Simulation summary

Crystal; Space group; System; Method; Remark; Result
t-ZrO₂ (101) slab in vacuum (P42/nmc, 5 cation layers); -; planes indexed in a 3.6 × 3.6 × 5.2 Å lattice, strained by -3% along both in-plane axes, bare surfaces; r2SCAN+rVV10; not checked against measurements; "surface energy σ (mean of both faces, relative to the equally strained crystal) 1.33 J/m^2; E − E_bulk(monoclinic P21/c, unstrained) 436.3 meV per cation; bulk energy change from the unstrained monoclinic (P21/c) phase to the parent crystal at the slab's strain 82.2 meV per cation; unsigned vacuum potential jump ΔV_vac between opposite faces 0.01 eV"
ZrSi₂(111) slab; Cmcm; outer planes as cut: Zr/Zr/Si/Si2 at depths of 0.0/0.7/0.9/1.7 Å, axes: 3.7 × 14.8 × 3.7 Å; rev-vdW-DF2; not checked against measurements; "surface energy σ (at mid-range chemical potentials) 2.50 J/m^2; surface energy σ (Si-poor limit) 2.45 J/m^2; surface energy σ (Si-rich limit) 2.54 J/m^2"
WAl5; P6322; (10-10) surface, outer planes as cut: Al3W/Al3W/Al4/AlW at depths of 0.0/1.4/2.8/4.2 Å; optB88-vdW//rev-vdW-DF2; not checked against measurements; surface energy σ (at mid-range chemical potentials) 1.95 J/m^2
TiSi(100) slab; Pnma; outer planes as cut: Ti/Ti/Si/Si at depths of 0.0/1.0/1.8/2.4 Å, axes: 6.5 × 3.6 × 5.0 Å; rev-vdW-DF2; not checked against measurements; "surface energy σ (at mid-range chemical potentials) 3.57 J/m^2; surface energy σ (Si-poor limit) 3.38 J/m^2; surface energy σ (Si-rich limit) 3.77 J/m^2"
substrate-free HfO₂ film 8 cation layers thick, cut parallel to the (011) plane of the monoclinic P21/c crystal; -; both surfaces substituted, each with 1 × (3 O → 2 N) per 37 Å²; one-shot HSE06 on r2SCAN+rVV10 orbitals and geometries; not checked against measurements; "surface energy σ (mean of both faces, relative to the crystal and free NH3 and H2O at 0 K) 3.61 J/m^2; ΔE vs. bulk m-phase (P21/c) and free NH₃ and H₂O at 0 K 1049.5 meV per cation; energy to replace 3 O of the bare film with 2 N, using NH₃ and producing H₂O (negative if favored) 4.640 eV; ΔIP vs. bare film (bulk VBM reference, mean of both surfaces) -0.41 eV"
Rh₂Si(001) slab; Pnma; outer planes as cut: Rh/Rh/Si/Rh at depths of 0.0/1.0/1.3/2.0 Å, axes: 5.5 × 3.9 × 7.4 Å; rev-vdW-DF2; not checked against measurements; "surface energy σ (at mid-range chemical potentials) 2.86 J/m^2; surface energy σ (Si-poor limit) 2.69 J/m^2; surface energy σ (Si-rich limit) 3.04 J/m^2"
a free-standing (10-10) film of 6 cation layers cut from wurtzite (P63mc) GaN; -; in-plane lattice relaxed, with areas as cut, bare; LDA on r2SCAN+rVV10 geometries; not checked against measurements; "surface energy σ (mean of both faces) 1.93 J/m^2; total energy with respect to the bulk wurtzite structure (space group P63mc) 332.4 meV per cation; unsigned vacuum potential jump ΔV_vac between opposite faces 0.00 eV"
NiSi₂(553) slab; -; fluorite structure, unreconstructed, terrace ending in a whole Si-Ni-Si layer, vicinal to (111), third lowest-energy edge termination in PBEsol at midway chemical potentials, whose least coordinated atom is Si with 4 neighbours, with 1 more Si atom per period than the crystal and its terraces would have; r2SCAN+rVV10 on rescaled PBEsol geometries; not checked against measurements; surface energy σ (chemical potentials midway between the pure elements' limits) 1.60 J/m^2
free-standing β-Ga₂O₃ (2̄01) slab (C2/m phase) with 6 cation layers; -; indexed with a = 12.2 Å, b = 3.0 Å, c = 5.8 Å, (2×1) slab, each surface with 2 adsorbed HCl per 45 Å²; LDA on r2SCAN+rVV10 geometries; not checked against measurements; "surface energy σ (mean of both faces, relative to the crystal and free HCl at 0 K) -0.31 J/m^2; energy relative to the bulk β (C2/m) phase and free HCl at 0 K -73.2 meV per cation; integral adsorption energy per HCl, starting from the uncovered film (negative for exothermic uptake) -1.944 eV"
unsupported MgO(100) film (NaCl structure, Fm-3m, 8 cation layers); -; 2×2 slab model with a 35 Å² cross section, 2 HF added to each of its two faces; one-shot HSE06 on r2SCAN+rVV10 orbitals and geometries; not checked against measurements; "surface energy σ (mean of both faces, relative to the crystal and free HF at 0 K) -0.12 J/m^2; energy relative to the bulk rock salt (Fm-3m) phase and free HF at 0 K -17.1 meV per cation; integral adsorption energy per HF, starting from the uncovered film (negative for exothermic uptake) -1.209 eV"
WSi₂(211) slab; I4/mmm; outer planes as cut: Si/Si/W/Si at depths of 0.0/0.5/0.9/1.4 Å, axes: 3.2 × 3.2 × 7.9 Å; RPBE//rev-vdW-DF2; not checked against measurements; surface energy σ (at mid-range chemical potentials) 2.23 J/m^2
VAl₃(110) slab; I4/mmm; outer planes as cut: AlV/Al2/AlV/Al2 at depths of 0.0/1.3/2.7/4.0 Å, axes: 3.8 × 3.8 × 8.3 Å; r2SCAN+rVV10//rev-vdW-DF2; not checked against measurements; surface energy σ (at mid-range chemical potentials) 2.59 J/m^2
free-standing (100) film of 8 cation layers cut from body-centred tetragonal (P42/mnm) AlN; -; clean slab, indexed to a 5.3 × 5.3 × 3.1 Å bulk cell; LDA on r2SCAN+rVV10 geometries; not checked against measurements; "surface energy σ (mean of both faces) 1.78 J/m^2; total energy with respect to the bulk wurtzite structure (space group P63mc) 307.9 meV per cation; energy of the crystal that it was cut from relative to the bulk wurtzite (P63mc) phase 81.2 meV per cation; unsigned vacuum potential jump ΔV_vac between opposite faces 0.00 eV"
RhSi; Pnma; (102) surface, outer planes as cut: Rh/Rh/Si/Rh at depths of 0.0/0.5/1.1/1.4 Å, axes: 5.6 × 3.1 × 6.4 Å; rev-vdW-DF2; not checked against measurements; "surface energy σ (at mid-range chemical potentials) 2.40 J/m^2; surface energy σ (Si-poor limit) 2.19 J/m^2; surface energy σ (Si-rich limit) 2.60 J/m^2"
free-standing TiO₂(110) thin film (rutile, P42/mnm, 6 cation layers); -; zero adsorbate coverage; PBEsol on r2SCAN+rVV10 geometries; not checked against measurements; "surface energy σ (mean of both faces) 0.55 J/m^2; unsigned vacuum potential jump ΔV_vac between opposite faces 0.00 eV"
substrate-free Hf₀.₅Zr₀.₅O₂ film 6 cation layers thick, cut parallel to the (001) plane of the monoclinic P21/c crystal; -; alternating Hf and Zr planes, 2 HCl adsorbed per 27 Å² cell on each surface; r2SCAN+rVV10; not checked against measurements; "surface energy σ (mean of both faces, relative to the crystal and free HCl at 0 K) -0.12 J/m^2; E_rel w.r.t. monoclinic P21/c bulk and HCl(g) at 0 K -31.3 meV per cation; total energy of the corresponding bulk phase relative to the bulk m-phase (P21/c) 0.4 meV per cation; integral adsorption energy per HCl, starting from the uncovered film (negative for exothermic uptake) -1.693 eV"